{"compound": "Ga4In2O9", "space_group": "No. 165", "method": "strained cells' stresses (r2SCAN)", "longitudinal elastic stiffness given to AMSET [GPa]": 323}
{"compound": "K5Li3Ti8O40As8", "space_group": "No. 1", "method": "r2SCANh", "optical dielectric constant": 3.23, "min ω_opt(Γ) [cm⁻¹]": 35, "frequency of the highest optical mode at the Γ point (LO–TO splitting included) [cm⁻¹]": 972}
{"compound": "LaLiCl4", "space_group": "No. 88", "method": "HSE06", "calculated direct gap E_g^dir [eV]": 6.32}
{"compound": "ilmenite-type manganese metagermanate", "space_group": "No. 148", "method": "r2SCAN+U", "total magnetic moment per atom [μB per atom]": 0.00}
{"compound": "Ga2CuLiTe4", "space_group": "No. 82", "system": "temperature: 300, mass of: Li, mass: 63.5", "method": "Boltzmann equation in r2SCAN+rVV10, with Li's mass set to 63.5", "off-diagonal share of the phonon thermal conductivity at 300 K from r2SCAN Boltzmann transport with one atomic species assigned a different mass [%]": 1.00, "four-phonon contribution to the total scattering rate of heat-carrying phonons at 300 K with one element's mass modified (BTE, r2SCAN) [%]": 16.0, "phonon MFP at 50% κ_L accumulation at 300 K from the r2SCAN BTE with the atomic mass of one element modified [nm]": 114.9, "κ_L along a at 300 K (BTE, r2SCAN, one element's mass modified) [W/mK]": 5.37, "κ_L along b at 300 K (r2SCAN, phonon BTE, modified mass for one element) [W/mK]": 5.37, "κ_ph ∥ c (300 K, phonon BTE, DFT-r2SCAN, modified mass for one element) [W/mK]": 5.57}
{"compound": "Sc3TiN4", "space_group": "Cmmm", "system": "wavelength: 633, thickness: 10", "method": "PBEsol, for the best-conducting or the mean polarisation", "first plasmon energy E_p (best-conducting or mean polarisation) [eV]": 1.48}
{"compound": "VMg6O8", "space_group": "No. 225", "method": "r2SCAN+U", "theoretical density [g/cc]": 3.64, "energy above the lowest-energy combination of other phases [meV atom⁻¹]": 25}
{"compound": "ZnBaSbF", "space_group": "No. 129", "method": "r2SCAN+rVV10, harmonic", "frequency of the lowest-lying optic mode at the Brillouin-zone centre (r²SCAN, imaginary taken as negative) [cm⁻¹]": 31, "highest optical phonon frequency at the Gamma point calculated with r2SCAN without LO/TO splitting [cm⁻¹]": 251, "lowest r2SCAN phonon frequency at zone-boundary points q = G/2 (negative if imaginary) [cm⁻¹]": -19, "r²SCAN minimum phonon frequency (negative if imaginary, otherwise set to 0) [cm⁻¹]": -19, "maximum phonon energy ħω_max (r²SCAN) [cm⁻¹]": 275}
{"compound": "Ru3ThC", "space_group": "No. 221", "system": "(221) face", "method": "r2SCAN", "surface energy [J/m2]": 2.31}
{"compound": "SnCa3F2", "space_group": "No. 62", "method": "r2SCAN", "volume per atom [Å³ per atom]": 22.9}
{"compound": "beta-lead tellurite", "experiment": "PbTeO3 (tetragonal): density = 7.59 g/cm³ (calculated from X-ray cell)", "method": "r2SCANh", "calculated direct gap E_g^dir [eV]": 4.18, "calculated energy gap including spin-orbit interaction [eV]": 3.68, "theoretical density [g/cc]": 7.39, "energy above the lowest-energy combination of other phases [meV atom⁻¹]": -11}
{"compound": "GaNi2", "space_group": "No. 194", "system": "(10-12) face, treated as non-magnetic", "method": "r2SCAN", "E_vac − E_F [eV]": 4.79}